First-principles data

orthorhombic RbBeCl3 (Cmc2_1); DFT-HSE06; calculated width of the largest electronic gap close to EF: 6.742 eV; calculated highest occupied to lowest unoccupied eigenvalue gap: 6.742 eV
trigonal tantalum disilicide (P3_212); optB86b-vdW; electronic density of states near the Fermi level (within about 0.4 eV): 0.300 states/eV per atom
(11-20) hexagonal Ni5Cu surface (P-6m2), 6.1 Å thick; DFT-PBEsol; magnetic moment per atom: 0.55 μB per atom
LaYZn2In2 (P-3m1), (11-20) surface, 4.6 Å film; DFT-HSE06; electronic density of states near the Fermi level (within about 0.2 eV): 0.530 states/eV per atom
LaPd4In2, thin (101)-oriented layer, thickness ≈ 9 Å, indices referred to the ordered cell, Cd substituted for the outermost In; DFT-HSE06; electronic density of states near the Fermi level (within about 0.2 eV): 0.460 states/eV per atom
(100) orthorhombic BaMgAl2Si surface (Imm2), 9.0 Å thick; optB88-vdW; electronic density of states near the Fermi level (within about 0.2 eV): 0.293 states/eV per atom
tetragonal Ca2MgAu (P4/mmm); DFT-PBEsol (remark: without LO-TO splitting); highest phonon wavenumber at q = 0 (without LO–TO splitting): 191 cm⁻¹
L12 Fe3Ga (Pm-3m); WC; magnetic moment per atom: 1.73 μB per atom
orthorhombic Na2C2PN (Pmm2); SCAN0; calculated band-gap energy: 4.30 eV
monoclinic Si5C7 (Pm); DFT-HSE06; calculated width of the largest electronic gap close to EF: 1.455 eV; calculated highest occupied to lowest unoccupied eigenvalue gap: 1.455 eV
TiWCu, thin (100)-oriented layer, thickness ≈ 8 Å, indices referred to the ordered cell, Ag substituted for the outermost Cu; DFT-PBEsol; electronic density of states near the Fermi level (within about 0.2 eV): 0.913 states/eV per atom; spin polarisation of the electronic states near the Fermi level: 6.85 %; largest on-site spin moment: 0.223 μB
(11-20) hexagonal CsZnAs surface (P-6m2), 4.2 Å thick; PBEsol+D3; electron affinity (EA): 0.97 eV